According to Meep, on r2SCAN, tetragonal SrRhSi3 (No. 107) has a WGP extinction ratio at 365 nm of 25.2 dB and an optical transmission through the wire-grid polarizer (WGP) at 365 nm of 65 %.
According to Meep, on r2SCAN, orthorhombic W3MoAl4B4 (No. 38) (remark: a lower bound) has a WGP extinction ratio at 365 nm of 67.6 dB.
According to Meep, on r2SCAN+U with the gap of HSE06, CuPd3O4 (Pmna) has a WGP extinction ratio at 365 nm of 18.6 dB and an optical transmission through the wire-grid polarizer (WGP) at 365 nm of 71 %.
At the Meep, on r2SCAN level, tetragonal Re8CuAl5 (No. 123) shows a WGP extinction ratio at 365 nm of 48.5 dB and an optical transmission through the wire-grid polarizer (WGP) at 365 nm of 58 %.
According to Meep, on r2SCAN+D4, tetragonal NbGaSi (No. 141) has a WGP extinction ratio at 365 nm of 51.8 dB and an optical transmission through the wire-grid polarizer (WGP) at 365 nm of 59 %.
According to Meep, on r2SCAN, orthorhombic Re3B (No. 63) has a WGP extinction ratio at 365 nm of 41.2 dB and an optical transmission through the wire-grid polarizer (WGP) at 365 nm of 63 %.
At the Meep, on r2SCAN with the gap of HSE06 level, rhombohedral BiGeSe3 (No. 148) shows a WGP extinction ratio at 365 nm of 47.4 dB and an optical transmission through the wire-grid polarizer (WGP) at 365 nm of 57 %.
According to Meep, on r2SCAN with the gap of HSE06, rhombohedral Zr2CoNiGeSb (No. 160) has a WGP extinction ratio at 365 nm of 52.1 dB and an optical transmission through the wire-grid polarizer (WGP) at 365 nm of 55 %.
According to Meep, on r2SCAN, monoclinic MnB4 (No. 14) (gap: HSE06, wavelength: 365, period: 100, width: 30, height: 150) has a WGP extinction ratio at 365 nm of 40.0 dB and an optical transmission through the wire-grid polarizer (WGP) at 365 nm of 62 %.
According to Meep, on r2SCAN, rhombohedral Re3H (No. 167) (gap: HSE06, wavelength: 365, period: 100, width: 30, height: 150) has a WGP extinction ratio at 365 nm of 49.0 dB and an optical transmission through the wire-grid polarizer (WGP) at 365 nm of 57 %.
According to Meep, on r2SCAN, trigonal TiTaRe2 (No. 156) has a WGP extinction ratio at 365 nm of 39.7 dB and an optical transmission through the wire-grid polarizer (WGP) at 365 nm of 65 %.
At the Meep, on r2SCAN with the gap of HSE06 level, monoclinic Ag6PbSnGe6Si2P12 (No. 8) shows a WGP extinction ratio at 365 nm of 64.2 dB.
At the Meep, on r2SCAN level, cubic Ba3CaPd3Si20 (No. 223) shows a WGP extinction ratio at 365 nm of 40.8 dB and an optical transmission through the wire-grid polarizer (WGP) at 365 nm of 63 %.
According to Meep, on r2SCAN+rVV10 with the gap of HSE06, rhombohedral LiInGaGeAs (No. 160) has a WGP extinction ratio at 365 nm of 49.5 dB and an optical transmission through the wire-grid polarizer (WGP) at 365 nm of 59 %.
At the Meep, on r2SCAN level, hexagonal YMgSi (No. 194) shows a WGP extinction ratio at 365 nm of 30.5 dB and an optical transmission through the wire-grid polarizer (WGP) at 365 nm of 65 %.
According to Meep, on r2SCAN, trigonal Mg2B (No. 164) has a WGP extinction ratio at 365 nm of 17.0 dB and an optical transmission through the wire-grid polarizer (WGP) at 365 nm of 70 %.